| crystal | space group | system | functional | remark | result |
|---|---|---|---|---|---|
| amorphous InGaZnO4 | - | O atom (bonded to 1 In, 1 Ga and 2 Zn; 3.23 Å from the defect) at an O vacancy (charge 0; the missing O was bonded to 1 In and 2 Zn; nearest metals Zn at 1.9 Å, In at 1.9 Å, Zn at 2.3 Å, Ga at 2.8 Å and Ga at 3.0 Å) | LAK on r2SCAN geometries | such values missed their lab check; a learned potential made the glass | oxygen-17 quadrupolar coupling C_Q 3.56 MHz |
| amorphous SiO2 with 4.1 OH/nm² | - | reaction O-H* + MoOCl4 → O-MoOCl3* + HCl at a full inhibitor layer of butylphosphonic acid (bound by BuPO3H2 + OH* → PC4H10O3* + H2O; 3.4 per nm²), less one molecule per cell,, surface cell area 1.45 nm², p = 10 Pa | transition-state theory on HSE06-D3(BJ)//r2SCAN+rVV10 | not checked against measurements; one patch of a glass that a learned potential made; the slab has a lower form; with estimated vibrations | log10 of the rate constant from the adsorbed state in s⁻¹ at 400 °C -3.9 |
| ordinary bond between two Si atoms near the boundary between SiO2 and Si0.5Ge0.5(001) epitaxially strained to Si | - | 1.6 Å into the Si0.5Ge0.5 from interface 1, at a site bonded to 1 Ge + 1 O + 2 Si | HISS | one site in one model; one charge is only metastable; the same calculation in HSE06 missed its lab check | Et − Ev (+1/0), Si0.5Ge0.5 -1.30 eV |
| Mo3Al | Pm-3n | randomly placed Al vacancies, 6.2 per 100 lattice sites, or 25% of the Al sites | DFT (PBEsol) | - | typical nearest-neighbor distance d(Al–Al) 4.17 Å; typical shortest Al–Mo distance for each Al atom 2.71 Å; typical nearest-neighbor distance d(Mo–Mo) 2.42 Å |
| Ru (0001), bare | - | RuO4 adsorbed on a full inhibitor layer of benzaldehyde (bound by benzaldehyde → C7H5O* + ½ H2; 2.5 per nm²), less one molecule per cell,, 1.57 nm² of surface per supercell | optB88-vdW//r2SCAN+rVV10 | not checked against measurements; the adsorbed precursor has a lower state, perhaps behind a barrier | adsorption energy for molecular (undissociated) adsorption, negative if favourable -3.93 eV |
| reaction Ir(MeCp)(chd)* → Ir(cyclo[C(CH2)CHCHCHCH])(chd)* + H* on Ir(111) precovered with 1.2 (MeCp) per nm² | - | 1.61 nm² cell, chd: 1,3-cyclohexadiene | rev-vdW-DF2 | this method missed its lab check on clean surfaces' barriers; it binds differently on the clean surface | ΔEa,app (covered − clean), with gas-phase reference states 0.42 eV |
| Nb/1H-MoSe2 free-standing monolayer with a four-Se vacancy cluster made of two adjacent empty columns (one Nb atom) | - | adatom at its binding site | r2SCAN+rVV10 | - | Bader effective charge of Nb, positive for electron loss 0.98 e; atomic moment of niobium by Hirshfeld analysis 0.06 μ_B; net spin moment 1 μ_B; shortest niobium–molybdenum distance 2.49 Å; shortest niobium–selenium distance 2.63 Å |
| Mo | Im-3m | (6 5 -1) surface, unreconstructed, vicinal to (110) | r2SCAN+rVV10 on rescaled PBEsol geometries | not checked against measurements | E_surf 3.52 J/m^2 |
| diamond cubic Si | - | migration of the Bi_Si–V_Si pair, path: the lowest for long-range travel, charge -1 | DFT (PBEsol) | a change of spin could lower the barrier | diffusion energy barrier 1.53 eV |
| bare W(110) | - | reaction HfCl4 → HfCl3* + Cl* at a full inhibitor layer of isopropanol (bound by iPrOH → C3H7O* + ½ H2; 4.0 per nm²), 1.48 nm² cell | r2SCAN+rVV10 | the inhibitors move aside, over an unknown barrier | length of the reacting Hf–Cl bond in the transition-state structure 3.16 Å; length of the reacting Cl–W bond in the transition-state structure 2.62 Å |
| aqueous cleavage of the Si-O bond of SiF-O at a corner of the cube Si8O12, whose other corners bear H (a cluster model of SiO2) by water | - | extra explicit H2O: 3, medium: pure water, mechanism: associative | ωB97M-V/SMD//B3LYP-D4 | this method missed its lab check; in ωB97M-V/SMD it lies below a neighboring minimum, so is no barrier from that side | relative Gibbs energy of TS2 (hydrogen transfer, 25 °C, separated reactants as zero) 22.2 kJ mol⁻¹ |
| isolated neutral Ag–Ba atom pair | - | stationary Ba atom bombarded by Ag at the stated lab energy, classical treatment, repulsive wall only, lowest state found | scalar-relativistic r2SCAN | not checked against measurements | nuclear stopping cross-section Sn(E) at E = 179 eV 475 eV Å²; nuclear stopping cross-section Sn(E) at E = 536 eV 936 eV Å²; nuclear stopping cross-section Sn(E) at E = 1785 eV 1800 eV Å²; nuclear stopping cross-section Sn(E) at E = 5356 eV 2920 eV Å² |